Relaxed structures from a DFT study of the gas-phase ligand exchange TiCpCl3 + Zn(C2H5)2 → Ti(C2H5)CpCl2 + Zn(C2H5)Cl

They can include metastable forms and fragments. Learned potentials proposed many of the starting structures.

The products' complex (9 C, 3 Cl, 15 H, 1 Ti and 1 Zn atoms, singlet), relaxed in ωB97X-D3(BJ):
29
pbc="F F F"
Ti -0.055 0.544 0.441
C -0.738 1.466 2.458
H -1.628 1.114 2.975
C -0.688 2.506 1.494
H -1.543 3.057 1.102
C 0.658 2.657 1.076
H 1.022 3.317 0.29
C 1.442 1.71 1.775
H 2.504 1.531 1.613
C 0.581 0.97 2.625
H 0.874 0.129 3.254
Cl 1.498 -1.039 0.064
Cl 2.934 1.903 -1.465
Cl -0.677 1.294 -1.585
Zn 1.812 0.28 -2.36
C 1.244 -1.067 -3.66
H 2.127 -1.656 -3.96
H 0.918 -0.532 -4.569
C 0.128 -1.999 -3.171
H 0.444 -2.589 -2.295
H -0.771 -1.436 -2.873
H -0.183 -2.716 -3.951
C -1.642 -0.682 0.876
H -1.607 -1.216 -0.096
H -2.575 -0.094 0.89
C -1.538 -1.665 2.035
H -0.581 -2.209 2.015
H -2.344 -2.418 1.993
H -1.616 -1.162 3.012

The reactants' complex (9 C, 3 Cl, 15 H, 1 Ti and 1 Zn atoms, singlet), relaxed in ωB97X-D3(BJ):
29
pbc="F F F"
Ti -1.181 0.813 -0.844
C -2.575 2.606 -0.33
H -3.004 3.191 -1.141
C -1.323 2.833 0.289
H -0.616 3.622 0.035
C -1.116 1.81 1.255
H -0.223 1.674 1.862
C -2.238 0.951 1.227
H -2.362 0.046 1.817
C -3.132 1.429 0.233
H -4.061 0.95 -0.076
Cl -1.447 -1.375 -0.604
Cl 1.021 1.077 -0.94
Cl -1.825 1.165 -2.92
Zn 1.44 -1.626 0.108
C 2.088 -2.335 -1.603
H 2.345 -3.402 -1.462
H 3.054 -1.833 -1.804
C 1.171 -2.183 -2.824
H 0.231 -2.745 -2.701
H 0.889 -1.131 -2.999
H 1.647 -2.547 -3.752
C 1.105 -1.103 1.98
H 1.204 -2 2.619
H 0.047 -0.801 2.082
C 2.023 0.005 2.518
H 3.081 -0.309 2.519
H 1.78 0.3 3.556
H 1.977 0.919 1.899
